First-principles data

## HfMn<sub>2</sub>AsP in Pmmn, (2+2) SL
r²SCAN results
mass density: 9.481 g/cm^3
mean nearest-neighbor separation: 2.335 Å
lattice constant a: 3.879 Å
lattice parameter b: 9.100 Å
cell parameter along the c axis: 7.825 Å
average nearest-neighbor distance around P (CN = 5): 2.226 Å

## Mo<sub>3</sub>Mg in Pm-3n
BLYP results
mean density of states in a window of roughly ±0.4 eV centred on E<sub>F</sub>: 0.847 states/eV per atom

## 1T-NbSe<sub>2</sub> in P-3m1
vdW-DF results
mean density of states in a window of roughly ±0.4 eV centred on E<sub>F</sub>: 0.556 states/eV per atom

## MnTe in Fm-3m
PET-OMat-S (machine-learned potential) results
remark: not the ground state
formation energy: -0.08 eV atom⁻¹
experiment: MnTe (P63/mmc): formation enthalpy = -26.6 kcal/mol (298 K, calorimetry)

## MoNi<sub>3</sub> in P4/mmm
GGA-PBEsol results
formation energy: 0.00 eV atom⁻¹

## LaAg<sub>2</sub>AlPb in P4/mmm, (2+2) SL
PET-OMat-S (machine-learned potential) results
Hill-averaged shear modulus G<sub>H</sub>: 20.71 GPa
VRH Young's modulus: 55.92 GPa
isotropic Poisson ratio (VRH): 0.350
v<sub>L</sub> (polycrystal): 3.342 km s⁻¹
polycrystalline shear wave velocity: 1.606 km s⁻¹
Debye temperature (elastic): 185.5 K

## GdLuTi<sub>4</sub>Ir<sub>4</sub> in P4/mmm, (1+1) SL
MACE-MPA-0 (machine-learned potential) results
bulk modulus: 134 GPa

## YCu<sub>3</sub>As<sub>2</sub> in P-3m1
WC results
remark: doubtful: it includes the strain energy of another functional's geometry
formation energy: -0.50 eV atom⁻¹

## Zr<sub>8</sub>Co<sub>2</sub>IrPt in P422, (1+1) SL
GGA-PBEsol results
formation energy: -0.49 eV atom⁻¹

## Hf<sub>2</sub>RuRh in P4/mmm, (3+3) SL
r²SCAN results
formation energy: -0.90 eV atom⁻¹

## PdPtSi in P6<sub>3</sub>mc
PBEsol+DMFT results
largest paramagnetic-state d-shell local moment at long times: 0.015 μ_B
largest instantaneous d-shell magnetic moment: 0.746 μ_B
quasiparticle mass renormalization: 1.013

## Ta<sub>2</sub>VFe in P4/mmm
PET-OMat-S (machine-learned potential) results
elastic stiffness constant C<sub>44</sub>: 67.66 GPa
isotropic Poisson ratio (VRH): 0.347
v<sub>L</sub> (polycrystal): 4.664 km s⁻¹
polycrystalline shear wave velocity: 2.257 km s⁻¹
Debye temperature (elastic): 306.0 K

## TaNbSe<sub>2</sub>S<sub>2</sub> in Cm, (1+1) SL
rMS-RPBEl results
remark: doubtful: it includes the strain energy of another functional's geometry
formation energy: -0.80 eV atom⁻¹

## VFePt2 in P4/mmm
LDA results
remark: doubtful
computed electronic band gap: 0.00 eV

## MgCdS2 in I-42d
PBEsol+D3 results
orientationally averaged effective hole mass (harmonic average): 0.663 m₀

## TaNbMn2Ni4 in P4/nmm, 2 + 2 superlattice
GGA-PBEsol results
mean density of states in a window of roughly ±0.4 eV centred on E<sub>F</sub>: 0.809 states/eV per atom
spin polarization near the Fermi level: -16.28 %
highest spin moment of any atom: 2.039 μ_B